platinum at the Σ5 (310)[001] symmetric tilt grain boundary in bcc molybdenum, solute on the Mo site 2.1 Å away from the interface plane, boundary area of 0.78 nm² per solute atom
functional: r²SCAN
remark: this method missed its lab check
impurity segregation energy with respect to the substitutional position in bulk Mo (negative = attractive): -0.72 eV